Compound; Symmetry; Case; Method; Remark; Result
CSiGe2; Pmn21; -; WC; doubtful: it includes the strain energy of another functional's geometry; energy of mixing from CSi3 and CGe3 in the Pmmn structure 6.211 meV/atom
HfZrPdS6; P1; -; DFT (LDA); doubtful: it includes the strain energy of another functional's geometry; energy of mixing from Zr2PdS6 and Hf2PdS6 in the P-1 structure 0.920 meV/atom
CsAuClF2; C2/m; (100) surface, 9.4 Å film; SCAN+rVV10; doubtful: it includes the strain energy of another functional's geometry; surface energy 0.28 J/m²
Ta2Rh3; Fdd2; -; PET-OMat-S (machine-learned potential); without LO-TO splitting; highest zone-center phonon frequency 240 cm⁻¹
BaSrTe2(110) surface; P4/mmm; 17.0 Å film; hybrid DFT (HSE06); -; theoretical smallest direct gap 2.435 eV
Sr2Ag2Ga; C2/c; -; PET-MAD-S 1.6 (machine-learned potential); -; volume 26.7 Å³ per atom
KInSbH; R3m; point defect V_Sb⁰, 52-atom cell; hybrid DFT (HSE06); -; "theoretical widest gap near the Fermi level 0.853 eV; largest spin moment on one atom 0.077 μB"
In6PAs5; R3; point defect O_As (site 2 of 3), 1 in 20; r2SCAN+D3(BJ); doubtful; substitution energy -0.65 eV
BaTiPN; P4/nmm; -; DFT (r2SCAN); -; volume 20.3 Å³ per atom
Ta8Nb; I4/mmm; -; DFT (r2SCAN); -; density of states within about 0.4 eV of the Fermi level 1.287 states/eV per atom
PtAgBi2; P-3m1; (10-10) surface, 11.5 Å film; DFT (PBEsol); -; work function 4.13 eV
Na3LiPo4Se4S4; C222; -; DFT (PBEsol); -; "density 5.745 g/cm³; mean distance to the nearest neighbour 2.811 Å; lattice constant a 8.272 Å; lattice constant b 11.48 Å; lattice constant c 8.255 Å; mean distance from Na to its 6 nearest neighbours 2.961 Å"